MgPt2Al in I4/mmm, (100) surface, 10.2 Å film; vdW-DF-cx (remark: doubtful: it includes the strain energy of another functional's geometry); E_surf: 1.8 J m-2
VPt₄ in I4/m, (110) face, thickness t = 13.0 Å; rMS-RPBEl (remark: doubtful: it includes the strain energy of another functional's geometry); E_surf: 2.4 J m-2
CsCdBiBr₆ in P312, (112̄0) face, thickness t = 3.6 Å; r2SCAN; E_surf: 0.1 J m-2
BaZnO₂ (barium zinc oxide) in Pnma, (100) face, thickness t = 11.9 Å; HSE06; E_surf: 0.9 J m-2
AgCd₂GaO₄ in I4̄2m, (100) face, thickness t = 12.8 Å; HSE06 (remark: doubtful: it includes the strain energy of another functional's geometry); E_surf: 1.1 J m-2
PbSn2Te3 in Immm, (100) surface, 11.2 Å film; PET-MAD-S 1.6 (machine-learned potential); E_surf: 0.4 J m-2
Sc₂VC₂ in C2/c, (010) face, thickness t = 9.7 Å; r2SCAN; E_surf: 2.2 J m-2
Mg3SSe2 in Immm, (100) surface, 5.7 Å film; r2SCAN; E_surf: 1.0 J m-2
ordered YP₀.₈Sb₀.₂ in R3̄m, (112̄0) face, thickness t = 8.0 Å; HSE06 (remark: doubtful: it includes the strain energy of another functional's geometry); E_surf: 1.4 J m-2
Y₅PdCu₄ in P4/mmm, (110) face, thickness t = 9.7 Å; PET-OMat-S (machine-learned potential); E_surf: 0.9 J m-2
SnGeTe2 in Cm, (010) surface, 6.4 Å film; r2SCAN; E_surf: 0.3 J m-2
Pd₂Au in C2/c, (001) face, thickness t = 9.2 Å; EAM (force field); E_surf: 1.3 J m-2
InHBr in C2/m, (110) face, thickness t = 12.7 Å; sX-LDA (remark: doubtful: it includes the strain energy of another functional's geometry); E_surf: 0.1 J m-2
V in Fd-3m, (001) surface, 8.0 Å film; EAM (force field); E_surf: 2.4 J m-2; vs experiment: V (bcc, Im-3m): mean surface energy = 2.5 J/m²
Sc5Ru4Au in P4/mmm, (110) surface, 9.1 Å film; r2SCAN+SOC (remark: doubtful: it includes the strain energy of another functional's geometry); E_surf: 1.9 J m-2
Fr₂ScInCl₆ in Fm3̄m, (110) face, thickness t = 15.4 Å; PBEsol; E_surf: 0.1 J m-2
V4AgS8 in I-4m2, (001) surface, 14.4 Å film; HSE06 (remark: doubtful: it includes the strain energy of another functional's geometry); E_surf: -1.2 J m-2
ordered In₀.₆Al₀.₄Sb in R3m, (112̄0) face, thickness t = 4.5 Å; PBEsol; E_surf: 0.4 J m-2
CaIrSn in P6̄2m, (101̄0) face, thickness t = 18.6 Å; PBEsol; E_surf: 1.2 J m-2
B5P2AsSb2 in R3m, (11-20) surface, 3.4 Å film; MACE-MPA-0 (machine-learned potential); E_surf: 0.6 J m-2
PrZnSbO in P4/nmm, (100) face, thickness t = 8.2 Å; SevenNet-0 (machine-learned potential); E_surf: 0.7 J m-2
MgCu2GeSe4 in I-42m, (100) surface, 14.3 Å film; HISS (remark: doubtful: it includes the strain energy of another functional's geometry); E_surf: 0.8 J m-2
YAuAgIn in F4̄3m, (110) face, thickness t = 7.3 Å; LDA (remark: doubtful: it includes the strain energy of another functional's geometry); E_surf: 1.4 J m-2
YScSi in I4/mmm, (100) face, thickness t = 6.3 Å; HSE06 (remark: doubtful: it includes the strain energy of another functional's geometry); E_surf: 1.4 J m-2
K2MgH3F in Immm, (100) surface, 9.9 Å film; PET-MAD-S 1.6 (machine-learned potential); E_surf: 0.4 J m-2
Ag4CuAl3 in P2/m, (110) surface, 9.8 Å film; LDA (remark: doubtful: it includes the strain energy of another functional's geometry); E_surf: 1.2 J m-2
TiCoNiZn in I4̄m2, (100) face, thickness t = 7.7 Å; PET-OMat-S (machine-learned potential); E_surf: 2.0 J m-2
CaPtGe in Imm2, (100) face, thickness t = 4.3 Å; r2SCAN+rVV10 (remark: doubtful: it includes the strain energy of another functional's geometry); E_surf: 1.2 J m-2
ScPdAuZn in F4̄3m, (110) face, thickness t = 13.5 Å; PET-OMAD-S (machine-learned potential); E_surf: 1.2 J m-2
Na₄GaI₅ in C2/m, (100) face, thickness t = 13.1 Å; PBEsol; E_surf: 0.3 J m-2
InGaBP3 in Cm, (010) surface, 9.1 Å film; LDA (remark: doubtful: it includes the strain energy of another functional's geometry); E_surf: 0.8 J m-2
CdZn₂O₃ in Cc, (010) face, thickness t = 10.1 Å; BEEF-vdW (remark: doubtful: it includes the strain energy of another functional's geometry); E_surf: 0.9 J m-2